DFT results

| Formula | Case | Theory | Remark | Result |
|---|---|---|---|---|
| BH$_{2}$F* dissociation to BHF* + H* at the (100) surface of rhodium | - | optB88-vdW//rev-vdW-DF2 | the same calculation in rev-vdW-DF2 missed its lab check; no saddle, as the path falls straight to the products; further bonds break past the saddle | barrier along the proposed path, relative to the adsorbed reactant 0.00 eV; E$_{max}$ of the proposed path vs. gas-phase reactant -0.14 eV |
| reaction Ni(iPr-dad)* → Ni* + iPr-dad* on Al-terminated Ni2Al3(10-11) | iPr-dad: 1,4-diisopropyl-1,4-diazabutadiene | RPBE//rev-vdW-DF2 | the barrier may be far too high, as the top wasn't joined to the reactant; no saddle, as the path falls straight to the products | barrier along the proposed path, relative to the adsorbed reactant 0.55 eV |
| dissociation of adsorbed Al(CH$_{3}$)$_{2}$ into adsorbed Al(CH$_{3}$) and CH$_{3}$ on mixed Al/Co-terminated CoAl(110) precovered with 14.3 aluminum atoms per nm² | 0.91 nm² cell | rev-vdW-DF2 | this method missed its lab check on clean surfaces' barriers; an adsorbed state may be short-lived; no saddle, as the path falls straight to the products; the top lies below the separated reactants or products | barrier along the proposed path, relative to the adsorbed reactant -0.03 eV |
| reaction SiI* → I* + Si* on Si/Ti-terminated C54-TiSi2(131) (axes a < b < c) | - | rev-vdW-DF2 | this method missed its lab check; no saddle was found on the path | barrier along the proposed path, relative to the adsorbed reactant 0.00 eV |
| the reaction Ir(C2H4)2(Cp)* → Ir(C2H4)(Cp)* + C2H4* on Ir(111) precovered with 1.2 (Cp) per nm² | 1.61 nm² cell | RPBE//rev-vdW-DF2 | no saddle was found on the path; the reactant is unbound in this method, so this means little | barrier along the proposed path, relative to the adsorbed reactant 1.72 eV |
| transformation of surface-bound Hf(NH)Br$_{4}$ into surface-bound Hf(HBr)NBr$_{3}$ on the hafnium/nitrogen-terminated (100) face of HfN | - | r2SCAN+rVV10//rev-vdW-DF2 | the same calculation in rev-vdW-DF2 missed its lab check; no saddle was found on the path | barrier along the proposed path, relative to the adsorbed reactant 2.40 eV |
| the reaction Zn(C2H5)2Cl* → Zn(C2H5)2* + Cl* on W(110) | - | r2SCAN+rVV10//rev-vdW-DF2 | the same calculation in rev-vdW-DF2 missed its lab check; a bond is so stretched that an adsorbate may be little more than its pieces; no saddle, as the path falls straight to the products | barrier along the proposed path, relative to the adsorbed reactant 0.00 eV |
| surface reaction Al(CH$_{3}$)$_{2}$Cl(ads) → Al(CH$_{3}$)$_{2}$(ads) + Cl(ads) on Al/Ir-terminated IrAl(110) initially covered with PF$_{3}$ at 2.9 per nm² | 1.02 nm² cell | r2SCAN+rVV10//rev-vdW-DF2 | the same calculation in rev-vdW-DF2 missed its lab check on clean surfaces' barriers; a bond is so stretched that an adsorbate may be little more than its pieces; it may split as it lands; no saddle was found on the path | barrier along the proposed path, relative to the adsorbed reactant 0.47 eV |
| bond cleavage in adsorbed SiF$_{2}$I yielding SiF$_{2}$* + I* on the Mo/Si termination of tetragonal MoSi$_{2}$(110) | - | rev-vdW-DF2 | this method missed its lab check; no saddle, and the path may rise further; the top lies below the separated reactants or products | barrier along the proposed path, relative to the adsorbed reactant 0.04 eV |
| BI$_{3}$* dissociation to BI$_{2}$* + I* at the (110) surface of molybdenum | - | rev-vdW-DF2 | this method missed its lab check; no saddle, as the path falls straight to the products; a reactant or product has no intact minimum; further bonds break past the saddle | barrier along the proposed path, relative to the adsorbed reactant 0.02 eV; E$_{max}$ of the proposed path vs. gas-phase reactant -1.51 eV |
| reaction SiH4* → SiH3* + H* on Si-terminated MnP-type RhSi(011) (axes b < a < c) precovered with 4.4 PF3 per nm² | 1.58 nm² cell | r2SCAN+rVV10//rev-vdW-DF2 | the same calculation in rev-vdW-DF2 missed its lab check on clean surfaces' barriers; an adsorbed state may be short-lived; it may split as it lands; no saddle was found on the path; the top lies below the separated reactants or products | barrier along the proposed path, relative to the adsorbed reactant -0.11 eV |
| Si$_{2}$H$_{6}$(ads) → SiH$_{3}$SiH$_{2}$(ads) + H(ads) on NbSi$_{2}$(10$\bar{1}$2) (Si termination, I precoverage 5.2 nm⁻²) | 1.53 nm² cell | optB88-vdW//rev-vdW-DF2 | the same calculation in rev-vdW-DF2 missed its lab check on clean surfaces' barriers; the surface itself rearranges; an adsorbed state may be short-lived; the layer rearranges into a higher form than its reference, and a lower one may exist; no saddle, as the path falls straight to the products | barrier along the proposed path, relative to the adsorbed reactant 0.11 eV |
| Co(CO)$_{3}$(NO)* → Co(CO)$_{3}$* + NO* over CoSi(100) terminated by Co and Si, N(CH$_{3}$)$_{2}$ precoverage 2.6 nm⁻² | 1.17 nm² cell | RPBE//rev-vdW-DF2 | a pose with a barely broken bond is lower; an adsorbed state may be short-lived; it may split as it lands; the layer rearranges into a higher form than its reference, and a lower one may exist; no saddle, as the path falls straight to the products; the top lies below the separated reactants or products | barrier along the proposed path, relative to the adsorbed reactant -0.08 eV |
| reaction Ru(CH3C(O)CHC(CH2)O)(acac)(CO)2* → Ru(acac)(CO)2* + CH3C(O)CHC(CH2)O* on Ru(0001) | acac: acetylacetonate | rev-vdW-DF2 | this method missed its lab check; the barrier may be far too high, as the top wasn't joined to the reactant; no saddle, as the path falls straight to the products | barrier along the proposed path, relative to the adsorbed reactant 0.51 eV |
| reaction AlI3* → AlI2* + I* on Al-terminated θ-CuAl2(001) precovered with 3.8 (Cp) per nm² | 1.83 nm² cell | optB88-vdW//rev-vdW-DF2 | the same calculation in rev-vdW-DF2 missed its lab check on clean surfaces' barriers; the surface itself rearranges; the search may have missed a lower arrangement of the layer; no saddle, and the path may rise further | barrier along the proposed path, relative to the adsorbed reactant 1.75 eV |
| the reaction Al(C2H5)3* → Al(C2H5)2* + C2H5* on Al-terminated RuAl(100) precovered with 2.5 (EtCp) per nm² | 1.61 nm² cell | optB88-vdW//rev-vdW-DF2 | the same calculation in rev-vdW-DF2 missed its lab check on clean surfaces' barriers; the barrier may be far too high, as the path may not begin at the reactant's lowest pose; the layer rearranges into a higher form than its reference, and a lower one may exist; the search may have missed a lower arrangement of the layer; no saddle, and the path may rise further | barrier along the proposed path, relative to the adsorbed reactant 0.94 eV |
| reaction SiH3SiH2* → SiH3* + SiH2* on Si-terminated IrSi(011) (axes b < a < c) precovered with 10.2 F per nm² | 1.57 nm² cell | r2SCAN+rVV10//rev-vdW-DF2 | the same calculation in rev-vdW-DF2 missed its lab check on clean surfaces' barriers; the surface itself rearranges; the layer rearranges into a lower form than its reference; an adsorbed state may be short-lived; the layer has a lower arrangement that the search missed; counts from the reactant's rearranged layer; the top may be too high, as its layer is in a higher form than the reactant's; the search may have missed a lower arrangement of the layer; may include a further rebuilding of the surface; the barrier may be far too high, as the top wasn't joined to the reactant; no saddle, as the path falls straight to the products | barrier along the proposed path, relative to the adsorbed reactant 1.56 eV |
| AlI$_{4}$* → AlI$_{3}$* + I* over the clean Al-terminated D023-ZrAl$_{3}$(110) surface | - | r2SCAN+rVV10//rev-vdW-DF2 | the same calculation in rev-vdW-DF2 missed its lab check; no saddle, as the path falls straight to the products | barrier along the proposed path, relative to the adsorbed reactant 0.19 eV |